Computed values

Q: What does r2SCAN meta-GGA give for ordered IrGa0.8Al0.2 (No. 123)?
A: The optical absorption per unit volume of a small spherical particle in water between 400 and 700 nm is 15 μm²/μm³ and the optical absorption per unit volume of a small spherical particle in water between 700 and 1350 nm is 6.0 μm²/μm³.

Q: What does r2SCAN+rVV10 give for PtAuCl4 (P-1)?
A: The abs(m_spin) on Au (SOC) is 0.37 μB.

Q: What does r2SCAN meta-GGA give for Pd2NiAl (Fm-3m)?
A: The net spin moment is 0.00 Bohr magnetons per atom.

Task: estimate the r2SCAN+rVV10 result for C15H12FN3O (No. 4).
Answer: average electron effective mass 5.50 m_0

Q: What does r2SCAN meta-GGA give for Mg5Pd6Al (Immm)?
A: The imaginary part of the interband dielectric function at 3 eV is 6.0 and the imaginary part of the interband dielectric function at 5 eV is 4.4.

Q: What does r2SCAN+rVV10 give for CsGd2Ag3Se5 (Cmcm)?
A: The net spin moment is 0.00 Bohr magnetons per atom.

Task: estimate the r2SCAN meta-GGA result for CuNi2Sr (No. 166).
Answer: Ni magnetic moment 0.18 μB

Q: What does r2SCAN meta-GGA give for Au2RhY (No. 139)?
A: The free-carrier plasma frequency is 3.70 eV, the RMS Fermi velocity is 5.71 ×10⁵ m/s, the resistivity–mean free path product (ρλ) is 22.2 ×10⁻¹⁶ Ω m², the minimum unscreened plasma frequency is 3.36 eV, the largest intraband plasma frequency is 4.32 eV and the ρ × λ (best axis) is 16.5 ×10⁻¹⁶ Ω m².

Q: What does r2SCAN+rVV10 shifted to the HSE06 gap give for C13H9BrOS (No. 4)?
A: The refractive index at 589 nm in a direction 31° from the a axis is 2.03, the n (λ = 589 nm, E at 35° to c) is 2.12 and the real part of the refractive index for E ∥ b at 589 nm is 2.13.

Q: What does r2SCAN meta-GGA give for CuIrRh3 (No. 2)?
A: The mean imaginary part of the interband dielectric function from 800 to 2500 nm is 124.

Task: estimate the r2SCAN meta-GGA result for Ag3TeS3 (No. 11).
Answer: optical absorption per unit volume of a small spherical particle in water between 400 and 700 nm 13 μm²/μm³ and optical absorption per unit volume of a small spherical particle in water between 700 and 1350 nm 10 μm²/μm³

Task: estimate the r2SCAN+rVV10 result for Sc2BiTl3Se6 (No. 12).
Answer: DOS effective mass md* of the conduction band 0.52 m_0, effective conduction band density of states (300 K) 9.4e+18 cm⁻³, energy separation between the two lowest conduction bands 0.72 eV, hole mass 0.30 m_0, valence-band density-of-states effective mass 0.33 m_0 and valence band effective density of states Nv at 300 K 4.8e+18 cm⁻³

Q: What does r2SCAN meta-GGA give for AuLaOTe (No. 129)?
A: The mean atomic volume is 22.1 Å^3/atom.

Q: What does r2SCAN meta-GGA give for In2CuBaGe (No. 107)?
A: The CIE L* is 80, the a* (CIELAB colour) is 0.00, the b* value is -2 and the chroma (C*ab) is 2.

Task: estimate the r2SCAN meta-GGA result for PtMgBa2O6 (No. 225).
Answer: abs(m_spin) on Pt (SOC) 0.48 μB, abs(m_spin) on O (SOC) 0.16 μB and net μ_spin (SOC) 1.69 μB per formula unit

Q: What does r2SCAN meta-GGA give for Sn4Cu (No. 139) (remark: metallic, and in good metals electrons carry most of the heat)?
A: The Pugh ratio (K/G) is 4.09, the P-wave velocity VP is 3.36 km/s, the transverse wave speed cT is 1.44 km/s, the average acoustic velocity is 1.63 km/s, the T_Debye is 166 K and the minimum lattice contribution to the thermal conductivity is 0.41 W m-1 K-1.

Task: estimate the r2SCAN+U result for CrMgY2O6 (No. 2).
Answer: heat of formation -3.19 eV atom⁻¹

Task: estimate the r2SCAN+rVV10 result for AuCsBr2Cl6 (No. 1).
Answer: heat of formation -0.74 eV atom⁻¹

Q: What does r2SCAN meta-GGA give for Cu3PtCa2Ge4 (No. 115)?
A: The unscreened free-electron (Drude) plasma energy is 5.62 eV, the smallest principal Drude plasma energy ħω_p is 4.13 eV, the ħω of the lowest plasmon is 15.05 eV, the plasmonic quality factor −ε1/ε2 at 633 nm is 1.2, the solar-weighted absorptance of an optically thick sample is 32 % and the T_vis of a 10 nm film is 44 %.

Task: estimate the r2SCAN meta-GGA result for CuMg2(AsO4)2 (P-1).
Answer: C24 6.6 GPa, C25 13.0 GPa, C26 -15.2 GPa, C34 24.5 GPa, C35 20.7 GPa and C36 -9.6 GPa

Task: estimate the r2SCAN+U result for CrPbF4 (No. 140).
Answer: Cr magnetic moment 3.06 μB

Q: What does r2SCAN+rVV10 give for ScMnSr2Se5 (No. 36)?
A: The mean atomic volume is 25.4 Å^3/atom.

Q: What does HSE06 hybrid DFT give for NiHgSrF6 (No. 163)?
A: The calculated direct band gap is 4.21 eV and the bandgap calculated with spin–orbit coupling (SOC) is 4.12 eV.

Task: estimate the r2SCAN meta-GGA result for Au3CaSi (No. 129).
Answer: imaginary part of the interband dielectric function at 0.5 eV 29, imaginary part of the interband dielectric function at 0.75 eV 24, imaginary part of the interband dielectric function at 1 eV 27, imaginary part of the interband dielectric function at 1.25 eV 21, imaginary part of the interband dielectric function at 1.5 eV 20 and imaginary part of the interband dielectric function at 2 eV 12

Q: What does HSE06 hybrid DFT give for TmNdK2S4 (No. 10) (remark: 4f levels left out)?
A: The calculated band gap is 3.13 eV.

Task: estimate the r2SCAN+U result for CrNaCs2O4 (No. 4).
Answer: average electron effective mass 15.00 m_0

Q: What does r2SCAN+rVV10 give for Ruddlesden-Popper Zr2Ba3S7 (No. 136)?
A: The in-plane (ab) electron effective mass is 0.24 m_0 and the effective mass of electrons along the crystallographic c axis is 40 m_0.

Task: estimate the r2SCAN+U+rVV10 result for Cs2RbMn3Cl9 (R-3m).
Answer: avg. Bader vol. (Cs) 35.7 Å3, avg. Bader vol. (Rb) 29.1 Å3, avg. Bader vol. (Mn) 10.9 Å3 and avg. Bader vol. (Cl) 30.0 Å3

Q: What does r2SCAN+rVV10 give for NaTlBa2Br6 (R3)?
A: The mean atomic volume is 38.6 Å^3/atom.

Q: What does r2SCAN+U give for Co2KRb2F7 (No. 44)?
A: The E(VB) − E(VB−1) in the spin channel of the valence-band maximum is 0.00 eV.

Task: estimate the r2SCAN meta-GGA result for AuPt3Ca2Si4 (No. 115).
Answer: hyperbolic bandwidth 0.00 eV and mean imaginary part of the interband dielectric function from 800 to 2500 nm 40

Task: estimate the r2SCAN meta-GGA result for AuPt3Ca4 (No. 25).
Answer: heat of formation -0.94 eV atom⁻¹